First-principles data

coesite (SiO2), +2% equibiaxial strain in (100), other strain components zero by HSE => calculated band gap 7.39 eV [experiment: unstrained SiO2 (quartz, P3121): band gap 9.0 eV (approximate)]
Mn-Ru-Pd compound Mn6RuPd in Pm-3, lattice fixed to that of V6RuPd by OFR2 (remark: doubtful) => calculated band gap 0.00 eV